Compound  Symmetry  Method  Result  lab value
monoclinic silver orthovanadate  -  r2SCAN  energy above the convex hull 0.0 meV/atom; atomisation energy per atom 4.34 eV per atom; density ρ 6.30 g/cm3  -
Cu3 O11 V2  C2/m  r2SCAN  energy above the convex hull 54 meV/atom; atomisation energy per atom 4.61 eV per atom; density ρ 3.56 g/cm3  -
2H-barium nickelate  P63/mmc  r2SCAN+U  energy above the convex hull 0.0 meV/atom; density ρ 6.13 g/cm3  -
cadmium diarsenide  I4122  r2SCAN+rVV10  energy above the convex hull 0.0 meV/atom; atomisation energy per atom 2.62 eV per atom; density ρ 5.83 g/cm3  density = 5.88 g/cm³ (tetragonal)